Calculated properties

Crystal	System	Functional	Remark	Result
the reaction CH3CH2OH* → CH3CH2O* + H* on Ru(0001) precovered with 1.3 dmbd per nm²	1.59 nm² cell, dmbd: 2,3-dimethylbutadiene	RPBE//rev-vdW-DF2	-	reverse activation barrier from the separately adsorbed products 1.32 eV
reaction CH4* → CH3* + H* on Co/Si-terminated CoSi(100) precovered with 6.8 CH3 per nm²	1.17 nm² cell	RPBE//rev-vdW-DF2	the layer rearranges into a higher form than its reference, and a lower one may exist	reverse activation barrier from the separately adsorbed products 0.18 eV
the reaction HCOOH* → HCO* + OH* on Ir(111) precovered with 1.2 (EtCp) per nm²	1.61 nm² cell	RPBE//rev-vdW-DF2	-	reverse activation barrier from the separately adsorbed products 0.27 eV
reaction SiHCl3* → SiHCl2* + Cl* on Si-terminated tetragonal MoSi2(112) precovered with 3.6 (Cp) per nm²	1.65 nm² cell	rev-vdW-DF2	this method missed its lab check on clean surfaces' barriers; the layer rearranges into a higher form than its reference, and a lower one may exist; the barrier may be too high, as the path starts above the reactants' lowest state; the search may have missed a lower arrangement of the layer; DFT didn't follow the whole path	reverse activation barrier from the separately adsorbed products 1.74 eV
the reaction HCHO* → HCO* + H* on Mo(110) precovered with 10.7 O per nm²	1.12 nm² cell	rev-vdW-DF2	this method missed its lab check on clean surfaces' barriers; the layer rearranges into a lower form than its reference; the layer has a lower arrangement that the search missed	reverse activation barrier from the separately adsorbed products 1.01 eV
SiHCl3* → SiHCl2* + Cl* on Si-terminated IrSi(011) (b < a < c) with 19.1 Ir nm⁻² preadsorbed	1.57 nm² cell	RPBE//rev-vdW-DF2	an adsorbed state may be short-lived; the surface itself rearranges; the saddle is mainly another motion than the bond's breaking	reverse activation barrier from the separately adsorbed products 1.72 eV
Si2H6 decomposition (Si2H6* → 2 SiH3*) on Ni/Si-terminated NiSi(111) predosed with 8.6 CO per nm²	1.16 nm² cell	RPBE//rev-vdW-DF2	the surface itself rearranges; the layer rearranges into a higher form than its reference, and a lower one may exist; the saddle has no imaginary mode on a rigid slab; DFT didn't follow the whole path	reverse activation barrier from the separately adsorbed products 3.01 eV
H loss from N(CH3)2* to give CH3NCH2* and H* on the Al-terminated (110) facet of Al3Ti already carrying 11.4 C adatoms per nm²	1.4 nm² cell	rev-vdW-DF2	this method missed its lab check on clean surfaces' barriers; the surface itself rearranges; the barrier may be too high, as the path starts above the reactants' lowest state; may include a further rebuilding of the surface	reverse activation barrier from the separately adsorbed products 0.79 eV
SiH2I2(ads) → SiH2I(ads) + I(ads) on tetragonal WSi2(112) (Si termination, I precoverage 5.6 nm⁻²)	1.24 nm² cell	rev-vdW-DF2	this method missed its lab check on clean surfaces' barriers; the surface itself rearranges; the layer rearranges into a higher form than its reference, and a lower one may exist; an adsorbed state may be short-lived; the layer has a lower arrangement that the search missed; may include a further rebuilding of the surface	reverse activation barrier from the separately adsorbed products 1.07 eV
Cl loss from SiHCl3* to give SiHCl2* and Cl* on the Si-terminated (110) facet of Mo3Si already carrying 5.9 I adatoms per nm²	1.35 nm² cell	optB88-vdW//rev-vdW-DF2	the same calculation in rev-vdW-DF2 missed its lab check on clean surfaces' barriers; an adsorbed state may be short-lived; the layer rearranges into a higher form than its reference, and a lower one may exist; only an estimate, as no saddle converged	reverse activation barrier from the separately adsorbed products 0.33 eV
the reaction SiH2Cl2* → SiH2Cl* + Cl* on Ni-terminated δ-Ni2Si(100) (axes b < a < c) precovered with 5.7 Cl per nm²	1.05 nm² cell	optB88-vdW//rev-vdW-DF2	the same calculation in rev-vdW-DF2 missed its lab check on clean surfaces' barriers; the barrier may be too high, as the path starts above the reactants' lowest state	reverse activation barrier from the separately adsorbed products 1.01 eV; transition-state level on the energy profile, with the gas-phase reactant as zero -0.44 eV; change in transition-state energy from the clean surface, with both energies relative to the gas 0.69 eV
reaction SiH2I2* → SiHI2* + H* on Si-terminated MnP-type RhSi(011) (axes b < a < c) precovered with 4.4 CH2CHCH2 per nm²	1.58 nm² cell	rev-vdW-DF2	this method missed its lab check on clean surfaces' barriers; the layer rearranges into a higher form than its reference, and a lower one may exist; the barrier may be too low, as DFT didn't follow the whole path	reverse activation barrier from the separately adsorbed products 1.89 eV